Computed values

Ta(CH3)3Cl2 on Si-terminated TaSi2(10-12); rev-vdW-DF2; longest Ta-C bond length in the adsorbate 2.64 Å; d_Ta–H of the adsorbed species 2.25 Å; d_C–H of the adsorbed species 1.15 Å; longest Ta-Cl bond length in the adsorbate 2.56 Å